Compound & Symmetry & System & Method & Remark & Result \\
\hline
cubic ordered InSb$_{0.25}$As$_{0.75}$ & No. 215 & - & PET-OMAD-S (machine-learned potential) & - & polycrystalline longitudinal sound velocity 3.878 km/s; polycrystalline shear wave velocity 2.096 km/s; Debye temperature from elastic constants 224.7 K \\
trigonal AlBP$_{2}$ & No. 156 & - & DFT (LDA) & - & hole effective mass (harmonic mean over directions) 0.407 m_e \\
L12 TiRh$_{3}$ & - & - & PW91 & - & density of states within about 0.2 eV of the Fermi energy 0.922 states/eV per atom; mean magnitude of the group velocity on the Fermi surface 4.035 10⁵ m/s \\
Ta3VC4 & Cmmm & - & DFT-PBEsol & - & density of states within about 0.2 eV of the Fermi energy 0.365 states/eV per atom; VRH shear modulus G 228.1 GPa; VRH Young's modulus 557.1 GPa; Poisson's ratio from the Hill-averaged bulk and shear moduli 0.221; polycrystalline longitudinal sound velocity 7.076 km/s; polycrystalline shear wave velocity 4.233 km/s \\
rhombohedral ordered In$_{0.5}$Al$_{0.5}$N & No. 160 & (0001) in-plane biaxial strain of -0.8% & DFT-PBEsol & without LO-TO splitting & highest phonon wavenumber at q = 0 (without LO–TO splitting) 724 cm^-1 \\
Ti2MoCN2 & I4mm & - & r2SCAN+SOC & - & density of states within about 0.2 eV of the Fermi energy 0.423 states/eV per atom \\
trigonal In$_{2}$ScN$_{3}$ & No. 164 & - & WC & - & m$_{e}$* 0.16 m_e \\
antifluorite Na$_{2}$Se & No. 225 & (001) in-plane biaxial strain of +2% & DFT-PBEsol & - & computed smallest direct gap 1.873 eV \\